{"compound": "free-standing HfO2 slab (parent phase: tetragonal P42/nmc, orientation: (101), cation layers: 6)", "system": "Miller indices referred to a 3.6 × 3.6 × 5.2 Å cell, clean surfaces, 2 Y substituting for Hf and 1 O vacancy per 45 Å² cell, dopants in the central layers", "method": "one-shot HSE06 on r²SCAN+rVV10 orbitals and geometries", "remark": "not checked against measurements; the doped film is only metastable; the k-mesh can miss a band edge", "ionisation energy I measured to the upper of the slab's two vacuum levels [eV]": 7.91, "ionization energy of the surface with the lower vacuum level [eV]": 7.49, "electron affinity χ on the side with the higher vacuum level [eV]": 2.36, "lower-vacuum-level-side electron affinity [eV]": 1.95, "calculated band gap (counting any surface states) [eV]": 5.55}
{"compound": "bare amorphous InGaZnO4", "system": "surface O atom (bonded to 2 Ga, and to Zr of the adsorbate; 0.2 Å below the adsorbate-free surface's top heavy atom) beside intact adsorbed ZrCp(NMe2)3, coverage 0.86 per nm²", "method": "HSE06 ΔSCF on r²SCAN+rVV10 geometries", "remark": "its lab check passed, but had no case like this; one small patch, and a learned potential made the glass; at best metastable, as a reacted form is lower", "O 1s BE (vs. E_vac of the adsorbate-free surface, one-point calibration to experiment) [eV]": 535.88, "O 1s CLS relative to the substrate component [eV]": -0.16}
{"compound": "the aqueous cleavage of the Sn-O bond of Sn(OH)3-OSn(OH)2CH3 (a cluster model of a tin-oxo resist) by water", "system": "3 further explicit waters, in pure water, hydrolysis", "method": "ωB97M-V/SMD//B3LYP-D4", "remark": "this method missed its lab check; the metal has fewer neighbors than in many solids, so may react far more easily than its film; the metal may hold too few waters; ωB97M-V's barriers on metals are below measured ones; forms with a further bridge, which can be much lower, were left out", "gas-phase ΔEel part of the activation Gibbs energy at 25 °C [kJ mol⁻¹]": 29.1, "implicit solvation term in ΔG‡ (25 °C) [kJ mol⁻¹]": 10.4, "zero-point energy contribution to the Gibbs free energy of activation at 25 °C [kJ mol⁻¹]": -0.2, "thermal enthalpy term in the activation free energy at 25 °C [kJ mol⁻¹]": -2.0, "activation entropy term −TΔS‡ at 25 °C [kJ mol⁻¹]": 3.5}
{"compound": "dicobalt hexacarbonyl tert-butylacetylene adsorbed on W(110), with half a layer of O in threefold hollows (2×1)", "system": "adsorbed without dissociation, 0.59/nm²", "method": "r²SCAN+rVV10", "remark": "a bond of the surface opens", "surface distortion energy [eV]": 1.45, "distortion energy of the adsorbate, E_dist,ads [eV]": 3.47, "interaction energy (E_int) of the distorted fragments, adsorbate and surface [eV]": -7.60, "nonlocal dispersion contribution to the adsorption energy [eV]": -1.41}
{"compound": "amorphous In-Ga oxide (In:Ga = 3:1)", "system": "O atom (bonded to 3 In and 1 Ga; to 2 In and 1 Ga without the defect; 2.70 Å from the defect) at an O vacancy (charge +2; the missing O was bonded to 4 In and 1 Ga; nearest metals Ga at 2.2 Å, In at 2.2 Å, In at 2.4 Å, In at 2.5 Å and In at 2.6 Å)", "method": "DFT-r2SCAN", "remark": "not checked against measurements; a learned potential made the glass; includes a lasting rearrangement of the glass; without the cell's charged background, about 0.2 eV higher per unit of positive charge; with the core hole its sign may differ", "initial-state O 1s binding energy relative to the average for oxygen in the defect-free film [eV]": 0.63, "O 1s BE shift (initial state only, same atom, defective minus pristine) [eV]": 0.39}
{"compound": "substrate-free Hf0.5Zr0.5O2 film with a thickness of 8 cation layers, cut parallel to the (010) plane of the polar Pca21 crystal", "system": "polar along c, Hf and Zr ordered in alternate layers, after adsorption of 2 H2O on each face of the 27 Å² cell", "method": "r²SCAN+rVV10", "remark": "not checked against measurements", "polar displacement at the film centre normalised to bulk, projected on the bulk polarisation direction [%]": 104, "magnitude of the in-plane relative cation–anion displacement in the middle of the slab [Å]": 0.301, "absolute out-of-plane polar displacement of the cations with respect to the anions at mid-film [Å]": 0.000}
{"compound": "aqueous-phase Zr–O bond scission in the ZrO2 cluster model Zr(OH)3-OZr(OH)3 by HO2⁻ without O–O cleavage in the anion", "system": "extra explicit H2O: 3, etchant: 1 mol/L, path: alternative to lowest found, mechanism: metal binds incoming group first", "method": "LC-ωPBE-D3(BJ)/SMD//B3LYP-D4", "remark": "this method missed its lab check; the metal has fewer neighbors than in many solids, so may react far more easily than its film; the metal may hold too few waters; ωB97M-V's barriers on metals are below measured ones; forms with a further bridge, which can be much lower, were left out", "Gibbs energy of activation at 25 °C taken as the largest increase from the reactants or any preceding minimum [kJ mol⁻¹]": 52.3}
{"compound": "first transition state in the aqueous cleavage of the Si-C bond of Si(OH)3-CH2SiH3 (a cluster model of SiC or SiCO) by NH2O⁻", "system": "3 further explicit waters, etchant at 1 mol/L, associative path; at this point: Si-O forms", "method": "B3LYP-D4/C-PCM", "interatomic distance r(Si-C) for the bond to the departing group [Å]": 1.867, "imaginary-mode frequency νi (magnitude) [1/cm]": 124, "length of the forming Si–O bond [Å]": 2.324, "bond angle between the attacking and departing groups [deg]": 83}
{"compound": "polar orthorhombic (Pca21) Hf0.5Zr0.5O2 with Ge on 6.25% of the cation sites", "system": "(001) film, -2% biaxial strain, Hf15Zr15Ge2O64 SQS cell, single domain, axis 1 = long axis, axis 3 ∥ P (fluorite reference)", "method": "DFT (LDA)", "remark": "not checked against measurements", "d33,f along the film normal [pm/V]": -2.98}
{"compound": "H-terminated Si0.5Ge0.5(001)-(2×1), pseudomorphically strained to Si (−2.0%)", "system": "reaction GeH4(g) + H* → GeH3* + H2(g) (exchange with a surface group; the molecule's Ge atom gives one of its own H atoms to the leaving group, and takes the surface's) at a surface Si atom, surface supercell of 2.36 nm²", "method": "ωB97M-V//r²SCAN+rVV10", "remark": "not checked against measurements; a lower path may exist; one random arrangement of the alloy", "transition-state energy relative to the adsorbed state [eV]": 2.26, "ΔETS with reactants at infinite separation as reference [eV]": 1.98, "reverse barrier from the adsorbed products [eV]": 2.30, "Ea,overall incl. desorption (largest energy increase from any state to a later one) [eV]": 2.26}
{"compound": "Cl2 on amorphous Al2O3 with 7.2 OH/nm²", "system": "adsorbed without dissociation, 0.90/nm²", "method": "rev-vdW-DF2//r²SCAN+rVV10", "remark": "not checked against measurements; one small patch, and a learned potential made the glass; the surface is metastable, as it has a lower form", "adsorption energy E_ads (negative = exothermic) [eV]": -0.62}
{"compound": "bare Cu(111) surface", "system": "O atom (bonded to C, and to Cu of the surface; accepting an H bond from O) of intact adsorbed acetylacetone (enol), coverage = 1.14/nm2", "method": "r²SCAN+rVV10", "bond length d(O-C) [Å]": 1.27, "O–Cu bond length to the surface [Å]": 2.27, "H-bond distance as acceptor, measured to the H on the donor O [Å]": 1.57, "Δz above the uppermost heavy atom of the adsorbate-free surface [Å]": 2.4}
{"compound": "amorphous In-Ga-Zn-O (In:Ga:Zn = 10:1:1)", "system": "O atom (of those within 4 Å) whose 1s level changes most at an O vacancy (charge +2)", "method": "r²SCAN with a full core hole", "remark": "such values missed their lab check; a learned potential made the glass; some sites aren't minima in HSE06; some sites include a lasting rearrangement of the glass", "O K-edge onset shift relative to the same atom without the defect, averaged over 16 sites [eV]": -0.15, "lowest value over 16 sites of the oxygen K-edge X-ray absorption onset shift, referenced to the same atom without the defect [eV]": -0.89, "change in onset energy of an atom's O K-edge absorption on introducing the defect, highest of 16 sites [eV]": 0.29, "variability (1 SD) of the O K-edge absorption threshold shift across 16 sites [eV]": 0.38, "O K-edge onset shift relative to the same atom without the defect, averaged over the 3 sites bonded to 3 In and 1 Zn [eV]": 0.01, "shift of the onset of the O K-edge absorption (relative to the same atom without the defect, mean over the 6 sites where it's bonded to 4 In) [eV]": -0.11}
{"compound": "bare Ru(0001)", "system": "reaction Hf(NEtMe)4 → C12H31HfN4* + H* (by C-H scission; Hf(NEtMe)4 = tetrakis(ethylmethylamido)hafnium) at a full inhibitor layer of (dimethylamino)trimethylsilane (bound by SiMe3(NMe2) → SiC5H14N* + ½ H2; 1.9 per nm²), less one molecule per cell,, 1.57 nm² cell", "method": "rev-vdW-DF2//r²SCAN+rVV10", "remark": "not checked against measurements; an unconfirmed saddle; the inhibitors move aside, over an unknown barrier", "ΔE‡ relative to the separated reactants [eV]": -1.70, "ΔE‡ (from the adsorbed state) [eV]": 0.43, "change in transition-state energy on inhibition, inhibited minus uninhibited, most favourable site on each surface [eV]": 1.00}
{"compound": "ligand dissociation step Al(N(CH3)2)(CH3O)_ads → Al(CH3O)_ads + N(CH3)2_ads on the Al-terminated Al3Ta(110) slab", "method": "harmonic transition-state theory on rev-vdW-DF2", "remark": "this method missed its lab check on barriers", "log10 of the forward rate constant in s⁻¹ at 200 °C": 2.9, "log10 of the forward rate constant in s⁻¹ at 300 °C": 4.8, "log10 of the forward rate constant in s⁻¹ at 400 °C": 6.1, "log10 of the reverse rate coefficient in s⁻¹ per surface site at 300 °C, for unit coverages of the reacting species": 8.9}
{"compound": "SiC", "space_group": "F-43m", "system": "ISF lying in the (111) plane, ε⊥ = +3% (tension positive), energies as enthalpies at the resulting constant normal stress", "method": "PBEsol on r²SCAN geometries", "−eΔφ across the fault, going toward the cation face (φ = electrostatic potential) [eV]": 0.180}